{"formula": "tetragonal intermetallic PtPd₂Al", "sg": "I4/mcm", "xc": "EAM (force field)", "remark": "doubtful", "Hill shear modulus [GPa]": 54.36, "E_VRH [GPa]": 149.6, "C11 [GPa]": 245.6, "C12 [GPa]": 176.0, "C13 [GPa]": 179.1, "C33 [GPa]": 254.7}
{"formula": "cubic intermetallic Be₄IrGa", "sg": "F4̄3m", "xc": "PBEsol", "Hill shear modulus [GPa]": 138.9, "E_VRH [GPa]": 335.0, "C11 [GPa]": 395.8, "C12 [GPa]": 87.08, "C44 [GPa]": 129.4}
{"formula": "MoW3O12", "sg": "P1", "xc": "HSE06", "Hill shear modulus [GPa]": 35.74, "E_VRH [GPa]": 88.64, "maximum phonon frequency at Γ (simulation cell) [cm-1]": 1102, "enthalpy of mixing ΔH_mix from the P21/c end members WO₃ and MoO₃ [meV atom⁻¹]": 3.457, "polycrystalline Poisson's ratio ν (Hill average)": 0.240, "longitudinal sound speed in the polycrystalline material [km s⁻¹]": 4.058}
{"formula": "tetragonal intermetallic RhPtIrAl₃", "sg": "P4mm", "xc": "PET-OMAD-S (machine-learned potential)", "Hill shear modulus [GPa]": 74.68, "E_VRH [GPa]": 199.2, "C11 [GPa]": 307.0, "C12 [GPa]": 135.3, "C13 [GPa]": 176.3, "C33 [GPa]": 217.8}
{"formula": "rhombohedral Al₅PBi₂Sb₂", "sg": "R3m", "xc": "MACE-MPA-0 (machine-learned potential)", "Hill shear modulus [GPa]": 20.57, "E_VRH [GPa]": 54.77, "C11 [GPa]": 83.00, "C12 [GPa]": 39.13, "C13 [GPa]": 37.28, "C33 [GPa]": 94.46}
{"formula": "tetragonal indium gallium aluminum antimonide InGa₂Al₂Sb₅", "sg": "I4̄m2", "xc": "PET-OMAD-S (machine-learned potential)", "Hill shear modulus [GPa]": 25.43, "E_VRH [GPa]": 64.73, "C11 [GPa]": 87.09, "C12 [GPa]": 19.51, "C13 [GPa]": 35.97, "C33 [GPa]": 69.96}
{"formula": "antiperovskite Mg₃NBi", "xc": "PBEsol", "Hill shear modulus [GPa]": 58.18, "E_VRH [GPa]": 139.9, "C11 [GPa]": 138.4, "C12 [GPa]": 48.41, "C44 [GPa]": 69.12, "maximum phonon frequency at Γ (simulation cell) [cm-1]": 419.3}
{"formula": "rhombohedral Hg₆S₃Se₂Te", "sg": "R3m", "xc": "PET-OMat-S (machine-learned potential)", "Hill shear modulus [GPa]": 14.67, "E_VRH [GPa]": 39.40, "C11 [GPa]": 61.84, "C12 [GPa]": 33.66, "C13 [GPa]": 28.02, "C33 [GPa]": 73.88}
{"formula": "monoclinic Cd₇S₂Se₂Te₃", "sg": "C2/m", "xc": "PET-OMAD-S (machine-learned potential)", "Hill shear modulus [GPa]": 26.80, "E_VRH [GPa]": 69.92, "polycrystalline Poisson's ratio ν (Hill average)": 0.305, "longitudinal sound speed in the polycrystalline material [km s⁻¹]": 3.693, "transverse wave speed cT in a polycrystalline solid [km s⁻¹]": 1.958, "elastic Debye temperature θD [K]": 227.1}
{"formula": "cubic intermetallic MoNbV₄", "sg": "F4̄3m", "xc": "PET-OMat-S (machine-learned potential)", "Hill shear modulus [GPa]": 68.61, "E_VRH [GPa]": 184.2, "C11 [GPa]": 281.9, "C12 [GPa]": 150.7, "C44 [GPa]": 70.69, "polycrystalline Poisson's ratio ν (Hill average)": 0.342}
{"formula": "MgSc2GeO6", "sg": "R3", "xc": "SevenNet-0 (machine-learned potential)", "Hill shear modulus [GPa]": 77.20, "E_VRH [GPa]": 199.1, "C11 [GPa]": 291.7, "C12 [GPa]": 136.9, "C13 [GPa]": 91.98, "C33 [GPa]": 219.7}
{"formula": "orthorhombic PbGeSiN₄", "sg": "Imma", "xc": "PBEsol", "Hill shear modulus [GPa]": 128.1, "E_VRH [GPa]": 318.0, "polycrystalline Poisson's ratio ν (Hill average)": 0.242, "longitudinal sound speed in the polycrystalline material [km s⁻¹]": 6.940, "transverse wave speed cT in a polycrystalline solid [km s⁻¹]": 4.051}
{"formula": "tetragonal intermetallic Ba₂SrNa", "sg": "P4mm", "xc": "PET-MAD-S 1.6 (machine-learned potential)", "Hill shear modulus [GPa]": 6.23, "E_VRH [GPa]": 14.98, "polycrystalline Poisson's ratio ν (Hill average)": 0.203, "longitudinal sound speed in the polycrystalline material [km s⁻¹]": 2.419, "transverse wave speed cT in a polycrystalline solid [km s⁻¹]": 1.477, "elastic Debye temperature θD [K]": 126.9}
{"formula": "CdNi2Ga", "sg": "P4/mmm", "xc": "SevenNet-l3i5 (machine-learned potential)", "Hill shear modulus [GPa]": 34.75, "E_VRH [GPa]": 95.88, "C11 [GPa]": 166.9, "C12 [GPa]": 115.8, "C13 [GPa]": 115.7, "C33 [GPa]": 165.8}
{"formula": "MgCd3HgO5", "sg": "P1", "xc": "PBEsol", "Hill shear modulus [GPa]": 17.28, "E_VRH [GPa]": 49.16, "maximum phonon frequency at Γ (simulation cell) [cm-1]": 508.1, "polycrystalline Poisson's ratio ν (Hill average)": 0.422, "longitudinal sound speed in the polycrystalline material [km s⁻¹]": 4.304, "transverse wave speed cT in a polycrystalline solid [km s⁻¹]": 1.580}
{"formula": "monoclinic strontium calcium aluminum oxide SrCaAl₄O₈", "sg": "Pm", "xc": "rigid-ion Morse (force field)", "Hill shear modulus [GPa]": 70.17, "E_VRH [GPa]": 184.0, "maximum phonon frequency at Γ (simulation cell) [cm-1]": 830.0, "enthalpy of mixing ΔH_mix from the P21/m end members CaAl₂O₄ and SrAl₂O₄ [meV atom⁻¹]": 10.32, "polycrystalline Poisson's ratio ν (Hill average)": 0.311, "longitudinal sound speed in the polycrystalline material [km s⁻¹]": 7.958}
{"formula": "HfAl2", "sg": "P6/mmm", "xc": "PET-OMat-S (machine-learned potential)", "Hill shear modulus [GPa]": 61.23, "E_VRH [GPa]": 154.9, "C11 [GPa]": 177.7, "C12 [GPa]": 73.29, "C13 [GPa]": 74.86, "C33 [GPa]": 186.9}
{"formula": "CdZn4S3Te2", "sg": "R3m", "xc": "PET-OMAD-S (machine-learned potential)", "Hill shear modulus [GPa]": 21.60, "E_VRH [GPa]": 57.70, "C11 [GPa]": 89.54, "C12 [GPa]": 44.76, "C13 [GPa]": 36.75, "C33 [GPa]": 112.0}
{"formula": "tetragonal vanadium molybdenum tantalum oxide VMoTaO₆", "sg": "P4₂nm", "xc": "MACE-MPA-0 (machine-learned potential)", "remark": "not the ground state", "Hill shear modulus [GPa]": 82.36, "E_VRH [GPa]": 218.8, "C11 [GPa]": 263.5, "C12 [GPa]": 181.7, "C13 [GPa]": 163.9, "C33 [GPa]": 381.9}
{"formula": "orthorhombic tantalum molybdenum tungsten nitride Ta₂MoWN₄", "sg": "Amm2", "xc": "PET-OMat-S (machine-learned potential)", "Hill shear modulus [GPa]": 185.3, "E_VRH [GPa]": 472.6, "maximum phonon frequency at Γ (simulation cell) [cm-1]": 606.0, "enthalpy of mixing ΔH_mix from the P6̄m2 end members Mo₃WN₄ and Ta₃WN₄ [meV atom⁻¹]": -15.03, "polycrystalline Poisson's ratio ν (Hill average)": 0.275, "longitudinal sound speed in the polycrystalline material [km s⁻¹]": 6.618}
{"formula": "trigonal BaSr₂Al₂MoO₉", "sg": "P3̄m1", "xc": "PET-MAD-S 1.6+D3(BJ) (machine-learned potential)", "Hill shear modulus [GPa]": 102.0, "E_VRH [GPa]": 254.1, "C11 [GPa]": 339.0, "C12 [GPa]": 96.33, "C13 [GPa]": 66.95, "C33 [GPa]": 358.2}
{"formula": "hexagonal Hg₃S₂Se", "sg": "P6₃mc", "xc": "PET-MAD-S 1.6 (machine-learned potential)", "Hill shear modulus [GPa]": 13.74, "E_VRH [GPa]": 37.82, "C11 [GPa]": 69.48, "C12 [GPa]": 44.10, "C13 [GPa]": 37.28, "C33 [GPa]": 83.62}
{"formula": "MgZnSeTe", "sg": "R3m", "xc": "PET-OMAD-S (machine-learned potential)", "Hill shear modulus [GPa]": 17.03, "E_VRH [GPa]": 45.55, "C11 [GPa]": 77.25, "C12 [GPa]": 37.49, "C13 [GPa]": 28.49, "C33 [GPa]": 77.58}
{"formula": "orthorhombic indium gallium antimonide In₄GaSb₅", "sg": "Imm2", "xc": "PBEsol", "Hill shear modulus [GPa]": 21.95, "E_VRH [GPa]": 56.48, "polycrystalline Poisson's ratio ν (Hill average)": 0.286, "empirical-model Hv [GPa]": 3.315, "longitudinal sound speed in the polycrystalline material [km s⁻¹]": 3.598, "transverse wave speed cT in a polycrystalline solid [km s⁻¹]": 1.969}
{"formula": "monoclinic potassium rubidium thallium oxide KRbTl₂O₂", "sg": "Cm", "xc": "MACE-MPA-0 (machine-learned potential)", "Hill shear modulus [GPa]": 11.39, "E_VRH [GPa]": 28.86, "polycrystalline Poisson's ratio ν (Hill average)": 0.266, "longitudinal sound speed in the polycrystalline material [km s⁻¹]": 2.424, "transverse wave speed cT in a polycrystalline solid [km s⁻¹]": 1.368, "elastic Debye temperature θD [K]": 153.5}
{"formula": "rhombohedral yttrium indium oxide Y₃InO₆", "sg": "R3", "xc": "HSEsol", "Hill shear modulus [GPa]": 67.00, "E_VRH [GPa]": 176.7, "maximum phonon frequency at Γ (simulation cell) [cm-1]": 607.9, "enthalpy of mixing ΔH_mix from the R3̄c end members In₂O₃ and Y₂O₃ [meV atom⁻¹]": 14.96, "polycrystalline Poisson's ratio ν (Hill average)": 0.319, "longitudinal sound speed in the polycrystalline material [km s⁻¹]": 6.595}
{"formula": "orthorhombic intermetallic TiPtCu₂", "sg": "Cmcm", "xc": "EAM (force field)", "Hill shear modulus [GPa]": 30.99, "E_VRH [GPa]": 86.48, "polycrystalline Poisson's ratio ν (Hill average)": 0.395, "longitudinal sound speed in the polycrystalline material [km s⁻¹]": 3.976, "transverse wave speed cT in a polycrystalline solid [km s⁻¹]": 1.654, "elastic Debye temperature θD [K]": 233.6}
{"formula": "tetragonal Mn₃AsTe₄", "sg": "I4̄2m", "xc": "PET-OMat-S (machine-learned potential)", "remark": "not the ground state", "Hill shear modulus [GPa]": 10.12, "E_VRH [GPa]": 27.59, "C11 [GPa]": 46.12, "C12 [GPa]": 27.90, "C13 [GPa]": 27.80, "C33 [GPa]": 45.10}
{"formula": "AuRhO2", "sg": "P63/mmc", "xc": "SevenNet-l3i5 (machine-learned potential)", "Hill shear modulus [GPa]": 38.55, "E_VRH [GPa]": 107.2, "C11 [GPa]": 195.4, "C12 [GPa]": 119.6, "C13 [GPa]": 144.6, "C33 [GPa]": 318.0}
{"formula": "monoclinic Ag₂HgSnSSe₃", "sg": "Cm", "xc": "PET-OMAD-S (machine-learned potential)", "Hill shear modulus [GPa]": 13.23, "E_VRH [GPa]": 36.58, "polycrystalline Poisson's ratio ν (Hill average)": 0.382, "longitudinal sound speed in the polycrystalline material [km s⁻¹]": 3.316, "transverse wave speed cT in a polycrystalline solid [km s⁻¹]": 1.447, "elastic Debye temperature θD [K]": 163.4}
{"formula": "rhombohedral magnesium boride MgB", "sg": "R3̄m", "xc": "PET-OMAD-S (machine-learned potential)", "Hill shear modulus [GPa]": 78.02, "E_VRH [GPa]": 184.8, "C11 [GPa]": 293.2, "C12 [GPa]": 31.36, "C13 [GPa]": 20.41, "C33 [GPa]": 175.1}
{"formula": "rhombohedral thallium lead iodide (TlPbI₃)", "sg": "R3̄", "xc": "PET-OMat-S (machine-learned potential)", "Hill shear modulus [GPa]": 3.34, "E_VRH [GPa]": 9.21, "C11 [GPa]": 16.97, "C12 [GPa]": 11.43, "C13 [GPa]": 10.18, "C33 [GPa]": 15.51}